monoclinic ordered SiTe0.5S1.5 (C2), neutral missing sulfur atom (v_{S}) (site 1 of 2), 36-atom cell, from the pure elements by GGA-PBE -> ΔEf 2.1 eV
monoclinic Ga3AsBi2 (Cm), neutral gallium-on-arsenic antisite defect (Ga_{As}), 30-atom cell, from the pure elements by PET-OMAD-S (machine-learned potential) -> ΔEf 1.0 eV
CsCl-type MnNi, neutral nickel-on-manganese antisite defect (Ni_{Mn}), 32-atom cell, Ni-rich by PET-OMat-S (machine-learned potential) -> ΔEf 0.2 eV
trigonal AgMg (P3m1), neutral missing magnesium atom (v_{Mg}) (site 6 of 6), 48-atom cell, Mg-rich by GGA-PBEsol (remark: doubtful) -> ΔEf 1.0 eV
Mo2Se3Te (P3m1), neutral Mo-on-Se antisite (site 1 of 3), 24-atom cell, from the pure elements by vdW-DF-C09 (remark: doubtful: it includes the strain energy of another functional's geometry) -> ΔEf 5.2 eV
orthorhombic ordered Ge0.5Si0.5O2 (Cmmm), neutral missing silicon atom (v_{Si}), 24-atom cell, from the pure elements by PBE+D3(BJ) (remark: doubtful: it includes the strain energy of another functional's geometry) -> ΔEf 14.2 eV
Ta4C3 (R3m), neutral Ta vacancy (site 4 of 4), 28-atom cell, C-rich by GGA-PBEsol -> ΔEf 4.5 eV
tetragonal Fe2SrAs2 (I4/mmm), neutral arsenic-on-iron antisite defect (As_{Fe}), 25-atom cell, from the pure elements by r2SCAN+rVV10 (remark: doubtful: it includes the strain energy of another functional's geometry) -> ΔEf -0.1 eV
rhombohedral ordered Al0.5In0.5GaO3 (R3), neutral indium-on-aluminum antisite defect (In_{Al}), 40-atom cell, from the pure elements by GGA-PBEsol -> ΔEf 4.2 eV
orthorhombic ordered LaCl1.5I1.5 (Amm2), neutral lanthanum self-interstitial (La_{i}), 24-atom cell, from the pure elements by vdW-DF2 (remark: doubtful: it includes the strain energy of another functional's geometry) -> ΔEf 2.4 eV
Ti2TaNbC4 (R3m), neutral Ta-on-Nb antisite, 32-atom cell, from the pure elements by MACE-MPA-0 (machine-learned potential) -> ΔEf -0.3 eV
tetragonal WGeSi (I4mm), neutral germanium-on-tungsten antisite defect (Ge_{W}), 27-atom cell, from the pure elements by DFT-LDA (remark: doubtful: it includes the strain energy of another functional's geometry) -> ΔEf 4.0 eV
trigonal ordered GaSe0.75S0.25 (P3m1), neutral missing sulfur atom (v_{S}), 32-atom cell, from the pure elements by PBE+D3 (remark: doubtful: it includes the strain energy of another functional's geometry) -> ΔEf 3.4 eV
L10 ZnNi (P4/mmm), neutral nickel-on-zinc antisite defect (Ni_{Zn}), under +3% of biaxial strain in the (001) plane, 32-atom cell, Zn-rich by PET-OMat-S (machine-learned potential) -> ΔEf 1.1 eV
B-Ta2O5 (C2/c), neutral O vacancy (site 2 of 3), 28-atom cell, Ta-rich by r²SCAN -> ΔEf 2.4 eV
orthorhombic SnPbSSe (Pmm2), neutral missing sulfur atom (v_{S}), 32-atom cell, from the pure elements by optB88-vdW (remark: doubtful: it includes the strain energy of another functional's geometry) -> ΔEf 2.2 eV
rhombohedral Ti2Hf2C3N (R-3m), neutral missing titanium atom (v_{Ti}), 32-atom cell, from the pure elements by GGA-PBEsol -> ΔEf 9.1 eV
monoclinic ZrO2 (P21/c), neutral oxygen self-interstitial (O_{i}), 24-atom cell, Zr-rich by DFT-LDA (remark: doubtful: it includes the strain energy of another functional's geometry) -> ΔEf 6.6 eV
zinc-blende GaSb, neutral gallium self-interstitial (Ga_{i}), 32-atom cell, Sb-rich by GGA-PBE (remark: doubtful) -> ΔEf 1.4 eV
hexagonal Hg3Li (P63/mmc), neutral missing mercury atom (v_{Hg}), 24-atom cell, Hg-rich by PET-OMat-S (machine-learned potential) -> ΔEf 0.2 eV
CaF2-type CoSi2, neutral missing silicon atom (v_{Si}), 24-atom cell, Co-rich by GGA-PBEsol -> ΔEf 2.0 eV
Mg3ICl5 (P31m), neutral Cu interstitial, 27-atom cell, from the pure elements by PET-OMat-S+D3(BJ) (machine-learned potential) -> ΔEf 3.3 eV
orthorhombic InCl (Cmcm), neutral missing indium atom (v_{In}), 24-atom cell, In-rich by r²SCAN -> ΔEf 0.9 eV
rhombohedral Sb2Se2Te (R-3m), neutral interstitial hydrogen atom (H_{i}), under +1% of biaxial strain in the (0001) plane (on the ordered crystal's own axes), 35-atom cell, from the pure elements by PBE+D3(BJ) -> ΔEf 1.0 eV